Simulation summary

With DFT (PBEsol), we obtain for cubic spinel zinc indate a magnetic moment per atom of 0.00 μ_B/atom.
With HSEsol, we obtain for Mg8Cd8Te3Se12S in C2 a magnetic moment per atom of 0.00 μ_B/atom.
Calculations on hexagonal GST-225 with vdW-DF-cx yield a magnetic moment per atom of 0.00 μ_B/atom.
Calculations on La2IrGe2 in C2/m with r2SCAN meta-GGA yield a magnetic moment per atom of 0.00 μ_B/atom.
With r2SCAN meta-GGA, we obtain for the gallium zirconium selenide GaZr₄Se₈ in #166 a magnetic moment per atom of 0.00 μ_B/atom.
With r²SCAN+rVV10, we obtain for the Nb-Cu compound NbCu in #63 a magnetic moment per atom of 0.00 μ_B/atom.
Calculations on the thallium lead selenide TlPb₂Se₃ in #71 with r²SCAN+rVV10 yield a magnetic moment per atom of 0.00 μ_B/atom.
With r2SCAN meta-GGA, we obtain for Co2P-type MnFeP a magnetic moment per atom of 1.33 μ_B/atom.
Calculations on Ti6AuZn in Pm-3 with r2SCAN meta-GGA yield a magnetic moment per atom of 0.00 μ_B/atom.
With DFT (PBEsol), we obtain for NbB3 in C2/c a magnetic moment per atom of 0.00 μ_B/atom.
Calculations on Th₃P₂Te in #164 with r2SCAN meta-GGA yield a magnetic moment per atom of 0.00 μ_B/atom.
With DFT-LDA, we obtain for the titanium zinc germanide Ti₄ZnGe₇ in #119 a magnetic moment per atom of 0.00 μ_B/atom.